DFT results

Crystal & Space group & System & Theory & Result \\
\hline
(101̄0) trigonal Ga₆P₅As surface & P31m & 11.6 Å thick film & DFT-HSE06 & calculated VBM–CBM gap 2.1 eV \\
trigonal PtPdTe₃S & P3m1 & sheet, 1L & HISS+SOC & calculated VBM–CBM gap 0.0 eV \\
(0 1 0) monoclinic ordered ScPtGa₁.₅Al₀.₅ surface & Cm & 10.5 Å thick film & DFT-PBEsol & E_vac − E_F 4.5 eV \\
orthorhombic SrO₂ & Cmcm & magnesium-on-strontium substitution, Mg doping level: 25% & DFT-HSE06 & lattice parameter along the a axis 4.188 Å; b 8.221 Å; c 4.890 Å; avg. dopant–NN distance (8 neighbors) 2.397 Å; ΔV_atom/V_atom -19.58 % \\